First-principles data

Crystal  Space group  Case  Method  Lowest q = 0 optical phonon frequency ν_opt (minus sign if imaginary) [cm⁻¹]
L12 NbRu3  Pm-3m  +2% uniaxial strain along [001], other dimensions held  LDA  134.7